1. C at the Σ27 (115)[1-10] symmetric tilt grain boundary in fcc Cu, interstitial, 3.01 solute atoms/nm²: PBEsol + Landauer transport (remark: the same calculation in r2SCAN missed its lab check on pure metals' clean boundaries; may depend on the cell's size; the solute changed the boundary's structure; may not be converged) specific resistance added to the clean boundary's 0.234 fΩ m², specific resistance 0.355 fΩ m², mean electron reflection probability 28.7 %, Landauer conductance per area 0.8078 ×10¹⁵ S/m²
2. CHNH2 adsorbed on Al/Sc-terminated Al3Sc(111): optB88-vdW//rev-vdW-DF2 (remark: the same calculation in rev-vdW-DF2 missed its lab check) formation energy (against CH4(g), NH3(g) and H2(g)) 0.63 eV
3. gas-phase reaction Ti(iBu)(NMe2)3 → Ti(NMe2)3 + iBu: r2SCAN-D4//PBE0-D3(BJ) bond dissociation enthalpy at 298 K 250.5 kJ/mol
4. an isolated pair of neutral Li and Cu atoms, lowest electronic state found, positive if the Cu end is positive: scalar-relativistic r2SCAN dipole moment (0.3 Å apart) -0.38 D, dipole moment (0.35 Å apart) -0.54 D, dipole moment (0.4 Å apart) -0.71 D, dipole moment (0.45 Å apart) -0.91 D, dipole moment (0.5 Å apart) -1.14 D, dipole moment (0.6 Å apart) -4.99 D
5. C₂H₅ on Ru(0001), supercell area of 1.02 nm²: rev-vdW-DF2 mean formation energy per adsorbate (1.0 per nm², against CH4(g) and H2(g)) 0.74 eV, mean formation energy per adsorbate (2.9 per nm², against CH4(g) and H2(g)) 0.78 eV, mean formation energy per adsorbate (3.9 per nm², against CH4(g) and H2(g)) 0.81 eV, mean formation energy per adsorbate (4.9 per nm², against CH4(g) and H2(g)) 0.89 eV, mean formation energy per adsorbate (5.9 per nm², against CH4(g) and H2(g)) 0.93 eV, mean formation energy per adsorbate (6.9 per nm², against CH4(g) and H2(g)) 1.04 eV
6. am-InGaZnO₄, O atom (neighbours Ga at 1.85 Å (which has 4 O), Ga at 1.89 Å (4 O), Zn at 1.93 Å (4 O); 3.27 Å from the defect) at an O vacancy (charge +2; the missing O was bonded to 2 In and 1 Zn; nearest metals In at 2.2 Å, Ga at 2.4 Å, Zn at 2.7 Å, Ga at 3.0 Å and In at 3.0 Å): HSE06 on r2SCAN geometries (remark: such values missed their lab check; a learned potential made the glass) quadrupole coupling C_Q of ¹⁷O 5.62 MHz, field-gradient asymmetry η 0.72
7. protonolysis reaction TiBr₄(g) + CH₃OH(g) → Ti(CH₃O)Br₃(g) + HBr(g): ωB97M-V//ωB97X-D3(BJ) (remark: this method missed its lab check on transition metals' reaction enthalpies) reaction enthalpy at 298 K -25.2 kJ/mol, Gibbs energy of reaction at 100 °C and 1 bar -30.2 kJ/mol, Gibbs energy of reaction at 200 °C and 1 bar -31.1 kJ/mol, Gibbs energy of reaction at 300 °C and 1 bar -32.0 kJ/mol, Gibbs energy of reaction at 400 °C and 1 bar -32.9 kJ/mol
8. single tin adatom on suspended monolayer HfS₂ (1T polytype) without defects, transition state for permeation through the layer: r2SCAN+rVV10 deformation energy of the sheet 5.00 eV
9. alpha-Al₂O₃ (R3̄c, no. 167), Co(Al) defect, q = -1, S = 3/2, without phonon–carrier scattering, n_def = 1×10²⁰ cm⁻³: PBEsol (partly with r2SCAN force constants) + T-matrix and Boltzmann transport (remark: the same calculation in r2SCAN missed its lab check on dopants that give free carriers; the defect's scattering is probably a little low; leaves out scattering by the defect's spin or reorientation) mean phonon-defect scattering rate (2 THz) 0.33 ns⁻¹, mean phonon-defect scattering rate (3 THz) 2.3 ns⁻¹, mean phonon-defect scattering rate (4 THz) 14 ns⁻¹, mean phonon-defect scattering rate (6 THz) 140 ns⁻¹, mean phonon-defect scattering rate (8 THz) 96 ns⁻¹, mean phonon-defect scattering rate (12 THz) 100 ns⁻¹
10. the aqueous cleavage of the Si-Si bond of SiHF2-SiH3 (a cluster model of silicon) by F⁻, 3 further explicit waters, etchant at 1 mol/L, associative path: LC-ωPBE-D3(BJ)/SMD//B3LYP-D4 (remark: this method missed its lab check; the change with temperature is unreliable) log10 of the Eyring rate per bond in s⁻¹ (80 °C, 1 mol/L of etchant) -0.1
11. MeSH adsorbed on amorphous Si3N4 with 4.3 NH2 and 4.3 NH per nm², molecularly adsorbed at 0.86 per nm²: RPBE-D3//r2SCAN+rVV10 (remark: not checked against measurements; one small patch, and a learned potential made the glass; the surface is metastable, as it has a lower form) adsorption energy (negative if bound) -0.62 eV
12. the third transition state in the aqueous cleavage of the Si-Si bond of Si(GeH3)(SiH3)(OH)-SiH3 (a cluster model of SiGe) by OH⁻, 3 further explicit waters, etchant at 1 mol/L, associative path; at this point: H transfer: B3LYP-D4/C-PCM Si-Si distance (bond to the leaving group) 4.030 Å, magnitude of the imaginary frequency 1039 cm-1
13. reactant complex (RC) of the protolysis AlCl₃(g) + HI(g) → AlCl₂I(g) + HCl(g), singlet state: ωB97X-D3(BJ) H-Cl distance (bond that the reaction forms) 3.81 Å, H-Cl Mayer bond order (bond that the reaction forms) 0.00
14. non-crystalline In-Zn oxide of metal composition In:Zn = 1:1, O atom (bonded to 1 In and 2 Zn; to 1 In and 3 Zn without the defect; 2.75 Å from the defect) at interstitial H (charge -1; as H on metal; nearest metals Zn at 1.6 Å, In at 1.9 Å, Zn at 2.4 Å, Zn at 2.7 Å and In at 2.8 Å): r²SCAN (remark: not checked against measurements; a learned potential made the glass; usually not the lowest form at this charge; without the cell's charged background, about 0.2 eV higher per unit of positive charge; with the core hole its sign may differ) initial-state O 1s binding-energy shift (relative to its element's mean in the defect-free film) -0.54 eV, initial-state O 1s binding-energy shift (relative to the same atom without the defect) 0.07 eV
15. atomic H coadsorbed with 4.0 preadsorbed N atoms per nm² on Rh(111), supercell area of 1.01 nm²: RPBE//rev-vdW-DF2 (remark: the same calculation in rev-vdW-DF2 missed its lab check on clean surfaces) formation energy (against H2(g)) -0.24 eV, change in adsorption energy from the clean surface (positive if weaker) 0.13 eV
16. gas-phase ion-pair formation e⁻ + BH(NHMe)2 → BH(NHMe)⁻ + NHMe⁺ (rearranged) + e⁻: B2GP-PLYP-D3(BJ)//ωB97X-D3(BJ) (remark: not checked against measurements) thermochemical threshold energy at 0 K 11.30 eV